Calculated properties

Crystal	Symmetry	Functional	Empirical Vickers hardness estimate [GPa]	Longitudinal wave speed c_L in a polycrystal [km/s]	Polycrystalline transverse sound velocity [km/s]	θ_D from the mean sound velocity [K]	experiment
cubic B₄AsP₃	P4̄3m	GFN1-xTB (tight binding)	20.06	9.696	6.096	866.7	-
monoclinic Al₆SbPAs₄	Cm	DFT-PBEsol	5.744	5.782	3.239	375.0	-
triclinic GaAl₅P₅As	P1	DFT-PBEsol	6.885	7.074	3.970	478.4	-
Sn3SiGe	Imma	DFT-PBEsol	4.079	4.104	2.273	245.3	-
trigonal GaAl₂B₃N₆	P31m	DFT-PBEsol	21.44	10.49	5.961	973.9	-
cubic B₄As₃P	P4̄3m	GFN1-xTB (tight binding)	19.60	8.246	5.176	725.2	-
monoclinic Ga₅InP₂As₄	Pm	DFT-PBEsol	6.366	5.022	2.890	337.9	-
cubic ordered GaP₀.₂₅Sb₀.₇₅	P4̄3m	PET-OMat-S (machine-learned potential)	4.652	4.229	2.462	269.2	-
monoclinic Al₂B₄SbPAs₄	Cm	hybrid DFT (HSE06)	12.32	6.924	4.239	544.6	-
monoclinic GaAl₅Si₆P₆	Cm	DFT-PBEsol	7.557	7.794	4.443	538.6	-
gamma-Ge3N4	Fd-3m	DFT-PBEsol	25.40	8.387	5.076	776.5	Vickers hardness = 28 GPa (γ, spinel)
SnGeSi4N8	Pm	GFN1-xTB (tight binding)	10.63	7.463	4.091	597.7	-
cubic ordered Al₀.₇₅Ga₀.₂₅As	P4̄3m	PET-MAD-S 1.6 (machine-learned potential)	6.022	5.422	3.126	363.9	-